PBE0-D3(BJ) predicts that the gas-phase reaction WCl(OiPr)5 → W(OiPr)5 + Cl has a bond dissociation enthalpy at 298 K of 346.4 kJ/mol and a reaction entropy at 298 K and 1 bar of 154 J/(mol K).

ωB97M(2)//PBE0-D3(BJ) predicts that the gas-phase reaction V(OiPr)4 → V(OiPr)3 + OiPr (remark: not checked against measurements) has a bond dissociation enthalpy at 298 K of 374.5 kJ/mol.

ωB97M(2)//PBE0-D3(BJ) predicts that the gas-phase reaction GaCl2(NMe2) → GaCl(NMe2) + Cl (remark: not checked against measurements) has a bond dissociation enthalpy at 298 K of 425.3 kJ/mol.

CCSD(T)//PBE0-D3(BJ) predicts that the gas-phase reaction SiH2(NHMe2) → SiH2 + HNMe2 (remark: not checked against measurements) has a bond dissociation enthalpy at 298 K of 139.8 kJ/mol.

ωB97M(2)//PBE0-D3(BJ) gives the gas-phase reaction InMeF2 → InMeF + F (remark: not checked against measurements) a bond dissociation enthalpy at 298 K of 466.1 kJ/mol.

CCSD(T)//PBE0-D3(BJ) gives the gas-phase reaction BF3(NH3) → BF3 + NH3 a bond dissociation enthalpy at 298 K of 82.3 kJ/mol.

ωB97M(2)//PBE0-D3(BJ) gives the gas-phase reaction YCl2(hmds) → YCl2 + hmds (hmds: bis(trimethylsilyl)amido) (remark: not checked against measurements) a bond dissociation enthalpy at 298 K of 501.6 kJ/mol.

r2SCAN-D4//PBE0-D3(BJ) predicts that the gas-phase reaction FeCl → Fe + Cl (remark: a ground state's spin is unsure) has a bond dissociation enthalpy at 298 K of 370.2 kJ/mol.

ωB97M(2)//PBE0-D3(BJ) gives the gas-phase reaction Fe(CO)4(N2) → Fe(CO)3(N2) + CO (remark: this method missed its lab check; far from the other functionals; a ground state's spin is unsure) a bond dissociation enthalpy at 298 K of 214.4 kJ/mol.

CCSD(T)//PBE0-D3(BJ) predicts that the gas-phase reaction Se(NHMe)2 → Se(NHMe) + NHMe (remark: not checked against measurements) has a bond dissociation enthalpy at 298 K of 213.0 kJ/mol.

ωB97M(2)//PBE0-D3(BJ) predicts that the gas-phase reaction MoI2 → MoI + I has a bond dissociation enthalpy at 298 K of 254.9 kJ/mol.

ωB97M(2)//PBE0-D3(BJ) predicts that the gas-phase reaction Ru(vtms)(CO)4 → Ru(CO)4 + SiMe3(vinyl) (vtms: vinyltrimethylsilane) (remark: this method missed its lab check) has a bond dissociation enthalpy at 298 K of 143.3 kJ/mol.

r2SCAN-D4//PBE0-D3(BJ) gives the gas-phase reaction Ti(NMe2)3(OCH2CF3) → Ti(NMe2)3 + OCH2CF3 (remark: not checked against measurements) a bond dissociation enthalpy at 298 K of 453.2 kJ/mol.

PBE0-D3(BJ) predicts that the gas-phase reaction Sb(OH) → Sb + OH (remark: not checked against measurements) has a bond dissociation enthalpy at 298 K of 295.1 kJ/mol and a reaction entropy at 298 K and 1 bar of 101 J/(mol K).

CCSD(T)//PBE0-D3(BJ) gives the gas-phase reaction ZnH(OMe) → Zn(OMe) + H a bond dissociation enthalpy at 298 K of 346.5 kJ/mol.

CCSD(T)//PBE0-D3(BJ) gives the gas-phase reaction FeCpI(CO)2 → FeI(CO)2 + Cp (remark: not checked against measurements; a ground state's spin is unsure; a large T1 diagnostic) a bond dissociation enthalpy at 298 K of 374.7 kJ/mol.

ωB97M(2)//PBE0-D3(BJ) gives the gas-phase reaction MoOBr3 → MoOBr2 + Br a bond dissociation enthalpy at 298 K of 271.5 kJ/mol.

CCSD(T)//PBE0-D3(BJ) predicts that the gas-phase reaction RuCpEt(CO)2 → RuCpEt(CO) + CO has a bond dissociation enthalpy at 298 K of 140.5 kJ/mol.

r2SCAN-D4//PBE0-D3(BJ) predicts that the gas-phase reaction Sr(dmap)2 → Sr(dmap) + dmap (dmap: 1-dimethylamino-2-propoxo) (remark: not checked against measurements) has a bond dissociation enthalpy at 298 K of 393.7 kJ/mol.

PBE0-D3(BJ) predicts that the gas-phase reaction AlMe2(CH2Ph) → AlMe2 + CH2Ph (remark: not checked against measurements) has a bond dissociation enthalpy at 298 K of 280.4 kJ/mol and a reaction entropy at 298 K and 1 bar of 170 J/(mol K).

ωB97M(2)//PBE0-D3(BJ) predicts that the gas-phase reaction AsMe2(tBu) → AsMe2 + tBu has a bond dissociation enthalpy at 298 K of 252.6 kJ/mol.

CCSD(T)//PBE0-D3(BJ) predicts that the gas-phase reaction RuCp(SiH3)(CO)2 → RuCp(CO)2 + SiH3 (remark: not checked against measurements) has a bond dissociation enthalpy at 298 K of 312.8 kJ/mol.

ωB97M-V//PBE0-D3(BJ) predicts that the gas-phase reaction GaF2 → GaF + F (remark: not checked against measurements) has a bond dissociation enthalpy at 298 K of 275.3 kJ/mol, a Gibbs energy of reaction at 298 K and 1 bar of 243 kJ/mol, a Gibbs energy of reaction at 500 K and 1 bar of 221 kJ/mol and a Gibbs energy of reaction at 700 K and 1 bar of 199 kJ/mol.

ωB97M-V//PBE0-D3(BJ) gives the gas-phase reaction SnMe3Br → SnMe2Br + Me a bond dissociation enthalpy at 298 K of 288.9 kJ/mol, a Gibbs energy of reaction at 298 K and 1 bar of 240 kJ/mol, a Gibbs energy of reaction at 500 K and 1 bar of 205 kJ/mol and a Gibbs energy of reaction at 700 K and 1 bar of 171 kJ/mol.